DFT results

When TaCoCuAl in F$\bar{4}$3m, No. 216 is calculated with r2SCAN, the lattice parameter a is 5.958 Å.

When CrAl in P4/nmm, No. 129 is calculated with r2SCAN, the lattice parameter a is 2.974 Å and the c lattice constant is 5.818 Å.

When S substituting for Cl in TlSnCl3 in R3c (1 in 18) is calculated with PBEsol, the lattice parameter a is 7.566 Å, the c lattice constant is 18.74 Å, the mean distance between the dopant and the closest atom is 2.554 Å and the lattice volume change on a per-atom basis is -1.085 %.

We ran r2SCAN on ZrTi$_2$GeO$_8$ in Cmm2, No. 35 and found that its lattice parameter a is 6.487 Å, its cell length b is 6.575 Å and its c lattice constant is 6.045 Å.

When Y$_8$ZnP$_3$Te$_4$ in R$\bar{3}$m, No. 166 is calculated with r2SCAN, the lattice parameter a is 8.321 Å and the c lattice constant is 21.07 Å.

We ran r2SCAN on LaPdGeP in P4/nmm, No. 129 and found that its lattice parameter a is 4.222 Å, its c lattice constant is 9.647 Å, its theoretical density is 6.740 g/cm³, its mean nearest-neighbour distance is 2.523 Å and its minimum nearest-neighbour distance is 2.305 Å.

When FeB4 in P63/mmc is calculated with r2SCAN, the lattice parameter a is 2.868 Å, the c lattice constant is 10.05 Å, the theoretical density is 4.598 g/cm³, the mean nearest-neighbour distance is 1.766 Å and the minimum nearest-neighbour distance is 1.689 Å.

We ran r2SCAN on Mn substituting for W in scheelite-type BaWO4 in I41/a (1 in 4) and found that its lattice parameter a is 5.580 Å, its c lattice constant is 12.80 Å, its average nearest-neighbor distance at the 4-coordinate dopant site is 1.645 Å and its lattice volume change on a per-atom basis is -1.337 %.

When Ta$_3$InB$_2$ in P6$_3$/mmc, No. 194 is calculated with r2SCAN, the lattice parameter a is 3.272 Å and the c lattice constant is 19.41 Å.

When GaAl$_5$P$_3$Sb$_3$ in Pm, No. 6 is calculated with r2SCAN, the lattice parameter a is 5.802 Å, the cell length b is 4.108 Å and the c lattice constant is 12.35 Å.

When Bi substituting for Sn (Bi$_{Sn}$) in Ca$_6$SnO$_8$ in Fm$\bar{3}$m, No. 225 (1 in 4) is calculated with r2SCAN, the lattice parameter a is 9.576 Å, the average nearest-neighbor distance at the 6-coordinate dopant site is 2.255 Å and the lattice volume change on a per-atom basis is 0.866 %.

We ran r2SCAN on Fe substituting for Cu (Fe$_{Cu}$) (site 1 of 3) in gamma-CuMoO$_4$ (1 in 6) and found that its lattice parameter a is 6.372 Å, its cell length b is 7.868 Å, its c lattice constant is 9.654 Å, its average nearest-neighbor distance at the 4-coordinate dopant site is 1.973 Å and its lattice volume change on a per-atom basis is -0.678 %.

When CaYCuTe$_3$ in P2$_1$/m, No. 11 is calculated with HSE06, the lattice parameter a is 8.599 Å, the cell length b is 4.248 Å, the c lattice constant is 9.950 Å, the theoretical density is 5.386 g/cm³, the mean nearest-neighbour distance is 2.892 Å and the lattice parameter β (conventional cell) is 102.6 deg.

We ran rVV10 on Ca substituting for Li (Ca$_{Li}$) in LiO$_8$ in P$\bar{1}$, No. 2 (1 in 4) (remark: doubtful: a missing or small moment may come from starting with too little spin, or none) and found that its lattice parameter a is 4.088 Å, its cell length b is 4.996 Å, its c lattice constant is 4.992 Å, its average nearest-neighbor distance at the 6-coordinate dopant site is 2.362 Å and its lattice volume change on a per-atom basis is 6.216 %.

We ran r2SCAN on Ir substituting for W (Ir$_{W}$) in WO$_3$ in P4/nmm, No. 129 (1 in 8) and found that its lattice parameter a is 5.335 Å, its c lattice constant is 3.915 Å, its average nearest-neighbor distance at the 6-coordinate dopant site is 1.907 Å and its lattice volume change on a per-atom basis is -0.615 %.

When Ge substituting for Hg (Ge$_{Hg}$) in beta-HgS (1 in 16) is calculated with r2SCAN, the lattice parameter a is 5.935 Å, the average nearest-neighbor distance at the 4-coordinate dopant site is 2.567 Å and the lattice volume change on a per-atom basis is 0.329 %.